Simulation summary

CaSnSe2 (R-3m), on the lattice of SrSnSe2
functional: r2SCAN
mean NN distance: 3.078 angstrom
average of the 6 shortest interatomic distances from the Ca site: 3.064 angstrom